bare Si(001)-2×1, reaction B(CH3)3(g) → B(CH3)2* + CH3* (dissociative adsorption; the two halves go to the two atoms of one dimer) at whichever two nearby dimer atoms give the lowest path (bare Si and bare Si), 2.36 nm² cell
functional: HSE06-D3(BJ)//r²SCAN+rVV10
remark: not checked against measurements
ΔE$_{ads}$ of the pre-reaction complex (negative when bound): -0.69 eV
product energy relative to the isolated reactants: -2.20 eV

4H-SiC (space group P6$_3$mc, #186), complex formed by a S atom occupying a C lattice site and an interstitial N atom, in its lowest form at each charge
functional: DFT-r2SCAN
remark: not checked against measurements
relaxation volume in charge state -1 with the Fermi level at the valence band maximum: 21.2 Å3
defect relaxation volume in charge state -1 at E$_F$ = E$_{CBM}$: 20.8 Å3
biaxial strain coefficient of the formation energy ((001) plane, tensile strain positive) in charge state -1, Fermi energy at the valence-band maximum: -476 meV/%
dE_f/dε for uniaxial stress ∥ [100] (ε > 0 in tension, q = -1, E$_F$ = E$_{VBM}$, min. over orientations): -199 meV/%
maximum strain derivative of the defect formation energy over orientations, uniaxial tension along [100], charge state -1, Fermi level at the VBM: -174 meV/%

F-43m 3C-SiC with 1.56% S occupancy of the Si site (7.6×10²⁰ cm⁻³), periodic array of neutral dopants, at the undoped r2SCAN lattice, site symmetry -43m, no spin-orbit coupling
functional: HSE06 on r²SCAN geometries
remark: this method missed its lab check; another form is close in energy, and other methods may prefer it
calculated change in E$_g$ with doping (host-like valence edge to host-like conduction edge): -0.097 eV

manganese-doped wurtzite ZnO (25% of cation sites), stress-free, one quasi-random Zn36Mn12O48 cell
functional: HSE06 on r²SCAN+rVV10 geometries
remark: this method missed its lab check; an electronic state is unsure; a structure has almost no gap, so the k-mesh may be too coarse
calculated bandgap energy (counting any defect levels): 1.18 eV

H interstitial near the o-HfO$_2$(100)/a-Al$_2$O$_3$ interface, 3.6 Å into the amorphous Al2O3 from interface 1, bonded to 1 O at charge +1, bonded to 2 Al at charge -1
functional: TASK
remark: one site in one model; includes a wider rearrangement of the stack; the same calculation in HSE06 missed its lab check
position of the +1/-1 level above the valence-band top of orthorhombic HfO$_2$: 3.35 eV

zinc oxide ZnO, complex formed by an In atom occupying a Zn lattice site and an interstitial H atom, net spin 1 μB at charge +1 and 0 μB at charge 0, in a metastable form at charge 0
functional: DD-r²SCAN
remark: one charge is never the lowest (negative U); the pair isn't bound at some charges; such barriers missed their lab check, and real ones can be far lower
classical activation energy for electron capture at charge +1, from the CC diagram: 0.00 eV
Marcus barrier for electron capture in charge state +1: 0.01 eV
classical activation energy for hole capture at charge 0, from the CC diagram: 1.39 eV
ΔE$_b$ for h⁺ capture (Marcus), initial charge state 0: 1.82 eV

CHCHCHCHC adsorbed on the Si-terminated Mo$_5$Si$_3$(110) surface
functional: rev-vdW-DF2
d$_{min}$(C–Si), adsorbate C to surface Si: 1.88 Å
d$_{min}$(C–Mo), adsorbate C to surface Mo: 2.11 Å
longest intra-adsorbate C-C bond length: 1.54 Å
maximum C–H bond distance in the adsorbate: 1.10 Å

the gas-phase dissociative ionization e⁻ + BCl2(NC4H8) → BCl(NC4H8) + Cl⁺ + 2 e⁻, ligand: pyrrolidino
functional: CCSD(T)//ωB97X-D3(BJ)
remark: not checked against measurements
E$_{th}$ (thermochemical, 0 K): 18.09 eV